DFT (r2SCAN) run on LaGa2 in P6/mmm, -2% uniaxial strain along [1-100] (remark: without LO-TO splitting) finished: highest optical phonon frequency at Γ = 257 cm^-1
DFT (PBEsol) run on Mg3YTe4 in No. 65 (remark: without LO-TO splitting) finished: highest optical phonon frequency at Γ = 244 cm^-1
HSEsol run on MoAl5 in No. 155 (remark: without LO-TO splitting) finished: highest optical phonon frequency at Γ = 418 cm^-1
SevenNet-0 (machine-learned potential) run on ScPtAu7 in No. 44 (remark: without LO-TO splitting) finished: highest optical phonon frequency at Γ = 191 cm^-1
SevenNet-l3i5 (machine-learned potential) run on CaTaNO2 in No. 99 (remark: without LO-TO splitting) finished: highest optical phonon frequency at Γ = 760 cm^-1
SevenNet-0 (machine-learned potential) run on CaMgCo4 in No. 216 (remark: without LO-TO splitting) finished: highest optical phonon frequency at Γ = 277 cm^-1
DFT (PBEsol) run on Ca3Mo2O7 in I4/mmm (remark: without LO-TO splitting) finished: highest optical phonon frequency at Γ = 739 cm^-1
rVV10 run on Mg8Te3Se5 in Cm (remark: without LO-TO splitting) finished: highest optical phonon frequency at Γ = 315 cm^-1
DFT (PBEsol) run on Zr2WGe6 in C222 (remark: without LO-TO splitting) finished: highest optical phonon frequency at Γ = 267 cm^-1
SevenNet-0 (machine-learned potential) run on TiGaH6 in No. 166 (remark: without LO-TO splitting) finished: highest optical phonon frequency at Γ = 2095 cm^-1
DFT (PBEsol) run on Zr3CuN in Cmcm (remark: without LO-TO splitting) finished: highest optical phonon frequency at Γ = 538 cm^-1
rVV10 run on C3S8 in No. 2, external pressure of 6 GPa (remark: without LO-TO splitting) finished: highest optical phonon frequency at Γ = 1418 cm^-1
MACE-MPA-0 (machine-learned potential) run on Mn2NiZn3 in No. 123 (remark: without LO-TO splitting) finished: highest optical phonon frequency at Γ = 241 cm^-1
DFT (PBEsol) run on MgZnGaAl2 in No. 107 (remark: without LO-TO splitting) finished: highest optical phonon frequency at Γ = 310 cm^-1
DFT (r2SCAN) run on YZrCo2 in P4/mmm (remark: without LO-TO splitting) finished: highest optical phonon frequency at Γ = 226 cm^-1
HSE03 run on Au6NiBi in No. 123 (remark: without LO-TO splitting) finished: highest optical phonon frequency at Γ = 153 cm^-1
PET-OMat-S (machine-learned potential) run on Hg2Zn3S2Se3 in No. 44 (remark: without LO-TO splitting) finished: highest optical phonon frequency at Γ = 278 cm^-1
MACE-MPA-0 (machine-learned potential) run on Pd5AuBi4 in Immm (remark: without LO-TO splitting) finished: highest optical phonon frequency at Γ = 165 cm^-1
MACE-MPA-0 (machine-learned potential) run on ZnGeSe3 in R-3 (remark: without LO-TO splitting) finished: highest optical phonon frequency at Γ = 220 cm^-1
PET-OMat-S (machine-learned potential) run on LiSeAsS in No. 8 (remark: without LO-TO splitting) finished: highest optical phonon frequency at Γ = 396 cm^-1
rev-vdW-DF2 run on B4N2PAs in Pmm2 (remark: without LO-TO splitting) finished: highest optical phonon frequency at Γ = 1264 cm^-1
DFT (PBEsol) run on Cs2AuAs in No. 63 (remark: without LO-TO splitting) finished: highest optical phonon frequency at Γ = 206 cm^-1
DFT (r2SCAN) run on ScCu2Zn in No. 123 (remark: without LO-TO splitting) finished: highest optical phonon frequency at Γ = 225 cm^-1
SevenNet-0 (machine-learned potential) run on ScPd2Ga7 in No. 139 (remark: without LO-TO splitting) finished: highest optical phonon frequency at Γ = 189 cm^-1